DFT results

[DFT-PBEsol] Tl2PbBr2I2 [C2/m]: Voigt–Reuss–Hill shear modulus = 6.07 GPa, E_Hill = 16.26 GPa, frequency of the highest optical mode at Γ in the computed cell = 118.9 cm-1, Poisson's ratio (Hill) = 0.339, polycrystalline longitudinal sound velocity = 1.947 km s⁻¹, transverse elastic wave velocity in the polycrystal = 0.962 km s⁻¹
[PET-OMat-S (machine-learned potential)] Ti6AgGe [P-6m2]: Voigt–Reuss–Hill shear modulus = 44.76 GPa, E_Hill = 119.1 GPa, elastic constant C11 = 172.9 GPa, elastic constant C12 = 96.07 GPa, elastic constant C13 = 80.70 GPa, elastic constant C33 = 191.8 GPa
[PET-MAD-S 1.6 (machine-learned potential)] ordered Ta0.5Nb0.5Mo5 [C2/m]: Voigt–Reuss–Hill shear modulus = 91.50 GPa, E_Hill = 234.0 GPa, frequency of the highest optical mode at Γ in the computed cell = 231.6 cm-1, energy relative to the composition-weighted average of NbMo5 and TaMo5 in their Cmmm forms = -0.708 meV/atom, Poisson's ratio (Hill) = 0.279, polycrystalline longitudinal sound velocity = 5.298 km s⁻¹
[rVV10] SbPO2F6 [P-1]: Voigt–Reuss–Hill shear modulus = 6.79 GPa, E_Hill = 17.63 GPa, Poisson's ratio (Hill) = 0.297
[EAM (force field)] Ti3Co2Cu3 [P-62m]: Voigt–Reuss–Hill shear modulus = 31.69 GPa, E_Hill = 86.00 GPa, elastic constant C11 = 118.6 GPa, elastic constant C12 = 84.63 GPa, elastic constant C13 = 90.39 GPa, elastic constant C33 = 140.3 GPa
[MACE-MPA-0 (machine-learned potential)] BeAg2PbO4 [I-4]: Voigt–Reuss–Hill shear modulus = 17.77 GPa, E_Hill = 49.81 GPa, elastic constant C11 = 109.7 GPa, elastic constant C12 = 83.39 GPa, elastic constant C13 = 71.81 GPa, elastic constant C33 = 92.85 GPa
[MACE-MPA-0 (machine-learned potential)] Ta2MoC2Si [I4mm]: Voigt–Reuss–Hill shear modulus = 83.62 GPa, E_Hill = 224.5 GPa, elastic constant C11 = 412.7 GPa, elastic constant C12 = 232.4 GPa, elastic constant C13 = 137.8 GPa, elastic constant C33 = 337.2 GPa
[PET-OMat-S (machine-learned potential)] CsRb2InCl6 [R3]: Voigt–Reuss–Hill shear modulus = 5.28 GPa, E_Hill = 13.98 GPa, elastic constant C11 = 23.04 GPa, elastic constant C12 = 13.68 GPa, elastic constant C13 = 7.82 GPa, elastic constant C33 = 17.42 GPa
[DFT (r2SCAN)] BaCuSb [P-6m2]: Voigt–Reuss–Hill shear modulus = 31.48 GPa, E_Hill = 77.75 GPa, elastic constant C11 = 103.8 GPa, elastic constant C12 = 32.99 GPa, elastic constant C13 = 22.34 GPa, elastic constant C33 = 81.87 GPa
[DFT-PBEsol] γ-MgH2 [Pbcn], Pbcn starting configuration: Voigt–Reuss–Hill shear modulus = 32.61 GPa, E_Hill = 80.06 GPa, E − E_rutile = -2.13 meV/atom, Poisson's ratio (Hill) = 0.228, polycrystalline longitudinal sound velocity = 7.888 km s⁻¹
[PET-OMAD-S (machine-learned potential)] CaAg2Ge [R-3m]: Voigt–Reuss–Hill shear modulus = 22.45 GPa, E_Hill = 58.30 GPa, elastic constant C11 = 130.3 GPa, elastic constant C12 = 51.60 GPa, elastic constant C13 = 33.67 GPa, elastic constant C33 = 37.04 GPa
[DFT-PBEsol] AgSbAs2 [I-42d]: Voigt–Reuss–Hill shear modulus = 17.20 GPa, E_Hill = 47.07 GPa, elastic constant C11 = 73.34 GPa, elastic constant C12 = 54.66 GPa, elastic constant C13 = 51.18 GPa, elastic constant C33 = 74.47 GPa
[hybrid DFT (HSE06)] YRhIn2 [Cmcm]: Voigt–Reuss–Hill shear modulus = 24.59 GPa, E_Hill = 67.89 GPa, Poisson's ratio (Hill) = 0.381, polycrystalline longitudinal sound velocity = 3.971 km s⁻¹, transverse elastic wave velocity in the polycrystal = 1.743 km s⁻¹, Debye temperature from elastic constants = 210.3 K
[PET-OMAD-S (machine-learned potential)] CuAgGa2Se4 [I-4]: Voigt–Reuss–Hill shear modulus = 21.49 GPa, E_Hill = 57.80 GPa, frequency of the highest optical mode at Γ in the computed cell = 241.8 cm-1, energy relative to the composition-weighted average of CuGaSe2 and AgGaSe2 in their I-42d forms = 8.617 meV/atom, Poisson's ratio (Hill) = 0.345, polycrystalline longitudinal sound velocity = 3.992 km s⁻¹
[DFT-PBEsol] RbNaLi2Te2 [P4mm]: Voigt–Reuss–Hill shear modulus = 8.86 GPa, E_Hill = 22.48 GPa, elastic constant C11 = 42.08 GPa, elastic constant C12 = 4.33 GPa, elastic constant C13 = 11.44 GPa
[PET-MAD-S 1.6 (machine-learned potential)] ZrCuIn5 [P4/mmm]: Voigt–Reuss–Hill shear modulus = 17.95 GPa, E_Hill = 49.55 GPa, elastic constant C11 = 94.62 GPa, elastic constant C12 = 41.03 GPa, elastic constant C13 = 65.97 GPa, elastic constant C33 = 97.91 GPa